| formula | space group | system | measured | functional | remark | result |
|---|---|---|---|---|---|---|
| Pt5Si2 | C2/c | - | - | DFT (PBEsol) | - | DOS within ~0.4 eV of E_F 0.386 states/eV per atom |
| C4H9N5 | C2/c | -1% biaxial strain in the (001) plane | - | r2SCAN+D3(BJ) | doubtful | hole effective mass (harmonic mean over directions) 3.810 m_0 |
| molybdenum(III) sulfide (Mo2S3) | P2_1/m, #11 | +2.25% (001) biaxial strain, out-of-plane dimension fixed | - | DFT (r2SCAN) | - | energy relative to the unstrained structure 11.20 meV per atom; average in-plane stress (σ_xx + σ_yy)/2 (tensile > 0) 4.772 GPa |
| CuZrF6 | I4/m | - | - | optB88-vdW | - | maximum site-projected spin moment 0.750 Bohr magnetons |
| Pt2RuSi5Ti | P3m1, #156 | - | - | DFT (r2SCAN) | - | volume per atom 15.9 Å^3/atom |
| Re3Si2Te6 | P-31c, #163 | - | - | PET-OMat-S (machine-learned potential) | - | polycrystalline shear modulus in the Voigt-Reuss-Hill approximation 30.79 GPa; VRH-averaged elastic modulus E 81.90 GPa; second-order elastic constant C11 119.6 GPa; second-order elastic constant C12 72.21 GPa; second-order elastic constant C13 64.78 GPa; second-order elastic constant C33 90.91 GPa |
| GeO8Zr3 | I-42m, #121 | under 1.5 GPa pressure | - | DFT (PBEsol) | - | hole effective mass (harmonic mean over directions) 1.871 m_0 |
| CuFeTa2 | P4/mmm, #123 | - | - | DFT (PBEsol) | - | volume per atom 14.3 Å^3/atom |
| chalcopyrite zinc germanium diphosphide | I-42d, #122 | -1.5% (110) biaxial strain | unstrained ZnGeP2 (I-42d): hole mass = 0.5 m_e (260 to 430 K, transport); unstrained ZnGeP2 (chalcopyrite, I-42d): smallest direct gap = 2.37 eV (300 K, A transition, pseudodirect material) | hybrid DFT (HSE06) | - | theoretical lowest direct bandgap 1.877 eV; hole effective mass (harmonic mean over directions) 0.248 m_0; energy relative to the unstrained structure 5.239 meV per atom; average in-plane stress (σ_xx + σ_yy)/2 (tensile > 0) -2.817 GPa |
| bismuth monotelluride (BiTe) | P6_3/mmc, #194 | - | - | hybrid DFT (HSE06) | doubtful: it includes the strain energy of another functional's geometry | energy difference ΔE vs. the rock salt (B1) structure 202.7 meV per atom |
| lithium hexafluorostannate (Li2SnF6) | P321, #150 | +2% (10-10) biaxial strain | - | DFT (PBEsol) | - | average electron effective mass 0.78 m_0 |
| AgLa5S8 | I-4, #82 | +1.6% (100) biaxial strain | - | MACE-MPA-0 (machine-learned potential) | - | volume per atom 24.2 Å^3/atom |
| AlCoIr | F-43m, #216 | ↑↑↓ | - | WC | - | magnetization M 0.24 μ_B/atom |
| Ni5Ti | P6_3/mmc, #194 | - | - | PET-OMat-S (machine-learned potential) | - | formation energy per atom -0.19 eV/atom |
| Ni8Sn3 | C2/m, #12 | - | - | MS0 | - | DOS within ~0.4 eV of E_F 0.927 states/eV per atom |
| Cu4Ge3Sr | P4/mmm, #123 | - | - | rev-vdW-DF2 | doubtful: it includes the strain energy of another functional's geometry | formation energy per atom -0.17 eV/atom |
| LiNbO3-type magnesium titanium trioxide | R3c, #161 | - | - | hybrid DFT (HSE06) | - | average electron effective mass 1.70 m_0 |
| lithium tetraselenophosphate (Li3PSe4) | Pmn2_1, #31 | -2.4% (010) biaxial strain | - | hybrid DFT (HSE06) | doubtful | average electron effective mass 0.62 m_0 |
| HfPt2SSe5 | P3m1, #156 | - | - | DFT (LDA) | - | volume per atom 20.4 Å^3/atom |
| B2SbAs | Cm | +3% uniaxial strain along [100] | - | HSE12s | - | theoretical energy gap 1.05 eV |
| HfNi2PdSi4 | Pm, #6 | - | - | DFT (PBEsol) | - | spectral reflectance at 589 nm 53.72 %; optical constant n at 589 nm 3.223; imaginary refractive index (589 nm) 3.166; optical constant n at 193 nm 1.780; imaginary refractive index (193 nm) 2.428 |
| AlKTe2 | C2/c, #15 | - | - | hybrid DFT (HSE06) | - | B_0 12 GPa |
| AlBiO3 | P2_1/m, #11 | - | - | hybrid DFT (HSE06) | - | theoretical lowest direct bandgap 3.968 eV; polycrystalline shear modulus in the Voigt-Reuss-Hill approximation 44.17 GPa; VRH-averaged elastic modulus E 110.1 GPa; polycrystalline Poisson's ratio ν (Hill average) 0.246; aggregate compressional wave velocity V_P 4.282 km s⁻¹; v_t (polycrystal) 2.484 km s⁻¹ |
| VPd5Si | P4/mmm | - | - | DFT (r2SCAN) | - | v_t (polycrystal) 2.803 km s⁻¹; Debye temperature (elastic) 379.9 K |
| Ag7Cu | Fmmm, #69 | - | - | hybrid DFT (HSE06) | - | formation energy per atom 0.03 eV/atom |
| V8Ge | I4/mmm | on the lattice of Mn8Ge | - | BEEF-vdW | - | DOS within ~0.2 eV of E_F 1.104 states/eV per atom |
| Ir3Ta | I4/mmm, #139 | - | - | AM05 | doubtful: it includes the strain energy of another functional's geometry | formation energy per atom -0.61 eV/atom |
| GaO2SbSe | P4mm, #99 | +1.5% (001) biaxial strain, out-of-plane dimension fixed | - | DFT (r2SCAN) | - | absorption edge at α = 10 μm⁻¹ 2.443 eV; spectral reflectance at 589 nm 30.74 %; optical constant n at 589 nm 3.476; imaginary refractive index (589 nm) 0.199; optical constant n at 193 nm 1.815; imaginary refractive index (193 nm) 1.876 |
| Ba2Hf3O9Sr | Cmmm, #65 | - | - | SevenNet-0 (machine-learned potential) | - | volume per atom 14.6 Å^3/atom |
| Ag3Al3Co2 | P4/mmm, #123 | - | - | DFT (r2SCAN) | - | theoretical energy gap 0.00 eV |
| C4Hf2SiZr | P3m1, #156 | P3m1 site ordering, fraction of unlike pairs = 40% | - | RPA@r2SCAN | - | total energy with respect to the P3m1 configuration with 20% unlike-atom pairs 0.188 meV per atom |
| S10SnTi4 | C2/m, #12 | lattice fixed to that of Hf4SnS10 | - | r2SCAN+D3(BJ) | - | hole effective mass (harmonic mean over directions) 1.033 m_0 |